First-principles data

According to DFT (r2SCAN), an O atom (bonded to 1 In, 1 Ga and 1 Zn; 3.63 Å from the defect) at interstitial H (charge +1; as a hydroxyl; nearest metals Ga at 2.4 Å, Zn at 2.6 Å, Ga at 3.2 Å, In at 3.2 Å and Ga at 3.4 Å) in underdense amorphous InGaZnO4 of density 4.75 g/cm³ (remark: such values missed their lab check; a learned potential made the glass; includes a lasting rearrangement of the glass) has a quadrupole coupling C_Q of ¹⁷O of -2.85 MHz and a field-gradient asymmetry η of 0.73.